DFT results

Compound & Space group & Case & expt. & Method & Remark & Magnetic moment per atom [μB per atom] \\
\hline
CrVBi2 & P-3m1 & +0.8% biaxial strain in the (0001) plane & - & PBE & - & 1.19 \\
cesium manganese trichloride & R-3m & -3% uniaxial strain along [1-100] & - & PBE & not the ground state & 1.00 \\
MnFeCo & I4mm & +2% uniaxial strain along [100] & - & PBE & - & 2.06 \\
MoFeB & Fmmm & - & - & r²SCAN & - & 0.00 \\
GdScTe$_{2}$ & R-3m & - & - & PBEsol & - & 1.69 \\
CuNi2O3 & P-3m1 & - & - & LDA & - & 0.42 \\
CaCr$_{2}$Ga$_{2}$O$_{7}$ & C2/c & - & - & PBE+U & - & 0.50 \\
Ca2FeSbO6 & P21/m & at 3 GPa & - & PBE & not the ground state & 0.45 \\
Re$_{3}$Co$_{3}$Pt$_{2}$ & Amm2 & - & - & PBE & - & 0.56 \\
CoNi2Al3 & P4/mmm & - & - & LDA & - & 0.00 \\
B2 NdCd & - & -1% biaxial strain in the (110) plane & - & PBEsol & - & 1.90 \\
ZnNi$_{2}$O$_{4}$ & Fd-3m & - & - & revTPSS & - & 0.29 \\
CaMnTe$_{2}$ & C2/m & -2.25% uniaxial strain along [010] & - & revPBE & - & 0.00 \\
AsVSe4 & P-6m2 & - & - & PBE+D3(BJ) & - & 0.16 \\
Sr2RuSnO6 & I4/m, no. 87 & P = 2.5 GPa & - & r²SCAN & - & 0.20 \\
β-MnO2 & P42/mnm & +1.5% uniaxial strain along [110] & - & PBEsol & - & 0.00 \\
Co & Im-3m & - & saturation moment per atom 1.41 μB (bcc) & PBE & - & 1.75 \\
manganese(II) selenide & P4/nmm & on the lattice of FeSe & - & rev-vdW-DF2 & - & 0.69 \\
Sr$_{3}$ZrTiRuO$_{9}$ & P3m1 & -0.8% uniaxial strain along [0001] & - & HSE06 & - & 0.13 \\
Ni3Cu4 & I4/mmm & at 16 GPa & - & LDA & - & 0.09 \\
K$_{2}$LiCoP$_{2}$ & Ibam & - & - & PBE & - & 0.00 \\
CoAgNi & P3m1 & - & - & vdW-DF-cx & doubtful & 0.00 \\
cuprous chromite & C2/m & +1.6% uniaxial strain along [001] & - & r²SCAN & - & 0.00 \\
FeCoB & Pbcm & +0.75% uniaxial strain along [001] & - & PBE & - & 1.01 \\
bismuth chromite & P4mm & at 6 GPa & BiCrO3 (C2/c) at ambient pressure: saturation moment per atom 0.01 μB (in a saturating field, approximate weak net moment of antiferromagnet, below 120 K) & r²SCAN & - & 0.60 \\
YMnAl & P4/nmm & - & - & LDA & - & 0.83 \\
Nb$_{4}$Co$_{2}$B & Fd-3m & - & - & PBE & - & 0.23 \\
ScMn2SbO6 & Fm-3m & - & - & PBEsol & not the ground state & 1.00 \\
NiRhCo$_{2}$ & P3m1 & on the lattice of RuRhCo2 & - & PBE & - & 1.18 \\
Mg$_{4}$MnO$_{5}$ & R-3m & +1.6% uniaxial strain along [0001], other dimensions held & - & PBE & - & 0.50 \\
TiRu$_{2}$NbO$_{8}$ & Cmmm & - & - & PBEsol & - & 0.15 \\
LiMn3Co2O8 & Cm & - & - & PBE+U & - & 0.71 \\